formula; space group; case; functional; remark; result
Si; No. 227; ordered alloy formed by replacing 1 out of every 16 Si atoms with Ge, charge-neutral Si₁₅Ge cell with F-43m symmetry, under [111] uniaxial tensile stress, remaining stresses zero; DFT (r2SCAN); "not checked against measurements; earlier instabilities weren't tested"; "ideal tensile strength (ITS, first local maximum in true stress) 20.9 GPa; engineering strain corresponding to the ideal tensile strength 17.5 %; solute-induced relative change in the host's ideal strength in tension -2.3 %"
perfect crystal of bcc Mo; -; pulled normal to (114) at 0 K with the lateral lattice held and no shear, in its smallest cell, which allows no slip; RPBE; not checked against measurements; maximum normal stress in a first-principles tensile test 37.2 GPa
AlN (aluminum nitride); No. 186; ordered alloy formed by replacing 1 out of every 8 Al atoms with Sc, wurtzite phase, neutral Al₇ScN₈ cell with P3m1 symmetry, under uniaxial tensile stress in the [0001] direction; DFT (r2SCAN); "not checked against measurements; earlier instabilities weren't tested"; "ideal tensile strength (ITS, first local maximum in true stress) 36.4 GPa; engineering strain corresponding to the ideal tensile strength 15.6 %; solute-induced relative change in the host's ideal strength in tension -14.7 %"
perfect crystal of fcc Cu; -; pulled normal to (113) at 0 K with the lateral lattice held and no shear, in its smallest cell, which allows no slip; DFT (PBEsol); not checked against measurements; maximum normal stress in a first-principles tensile test 24.0 GPa
GaAs (gallium arsenide); No. 216; ordered alloy formed by replacing 1 out of every 4 As atoms with P, charge-neutral Ga₄As₃P cell with P-43m symmetry, under [111] uniaxial tensile stress, remaining stresses zero; DFT (r2SCAN); "not checked against measurements; earlier instabilities weren't tested"; "ideal tensile strength (ITS, first local maximum in true stress) 13.9 GPa; engineering strain corresponding to the ideal tensile strength 15 %; solute-induced relative change in the host's ideal strength in tension 5.6 %"
GaN (gallium nitride); No. 186; ordered alloy formed by replacing 1 out of every 8 Ga atoms with Be, wurtzite phase, neutral Ga₇BeN₈ cell with P3m1 symmetry, under uniaxial tensile stress in the [0001] direction; HSE06 on r2SCAN geometries; "not checked against measurements; earlier instabilities weren't tested"; ideal tensile strength estimated at the r2SCAN peak strain 26.6 GPa